Computed values

PBEsol gives SnTl₂Cl₆ (space group Fm-3m, #225) (+1.5% biaxial strain in the (001) plane, other dimensions held) an energy relative to the unstrained cell of 1.084 meV/atom and a mean in-plane stress, positive in tension of 0.551 GPa.

rMS-RPBEl gives Zn₄BeSe₂Te₃ (space group R3m, #160) a mean electron effective mass of 0.13 m_e.